{"compound": "bare TiN(100) surface", "system": "reaction W(CO)6 → W(CO)5* + CO* at a full inhibitor layer of aniline (bound by aniline → C6H6N* + ½ H2; 4.5 per nm²), surface cell area 1.78 nm²", "method": "rev-vdW-DF2//r2SCAN+rVV10", "remark": "not checked against measurements", "reaction energy (from the separated reactants to the adsorbed products) [eV]": 1.15}
{"compound": "hydroxylated m-HfO2(-111) (2.3 terminal OH/nm², 2.3 bridging OH/nm²)", "system": "MoCl5 adsorbed, surface cell area 1.31 nm²", "method": "transition-state theory on optB88-vdW//r2SCAN+rVV10", "remark": "not checked against measurements; includes a rearrangement of the surface", "Arrhenius activation energy of molecular desorption (250 °C) [eV]": 2.86, "log10 of the rate constant of molecular desorption in s⁻¹ (150 °C)": -16.7, "log10 of the rate constant of molecular desorption in s⁻¹ (250 °C)": -10.1, "log10 of the rate constant of molecular desorption in s⁻¹ (350 °C)": -5.7, "log10 of the rate constant of molecular desorption in s⁻¹ (450 °C)": -2.6}